Computed values

| Compound | Symmetry | System | Theory | Solution energy of As on the B site [eV] | Heat of solution of arsenic on the boron sublattice at the solubility limit [eV] | Volume change per As atom substituting for B [Å³] | Binding energy between a vacancy and substitutional arsenic on the boron site [eV] |
|---|---|---|---|---|---|---|---|
| hR24-WB3 | R-3m | dilute As solute | r²SCAN | 4.69 | 5.27 | 11.5 | 3.27 |